Computed values

- a-Si3N4 with F and NH after structural rearrangement, one impact of a neutral 50 eV Ar atom, 30° from the surface normal, b = 1.59 Å from H (1.0 Å below top) and b = 1.66 Å from N (1.8 Å below top), T_slab = 0 K, at the peak-force instant of the projectile: r2SCAN meta-GGA (remark: not checked against measurements; one trajectory, not a mean; a learned potential made the glass) potential energy (relative to the slab at rest and the projectile far away) 21.95 eV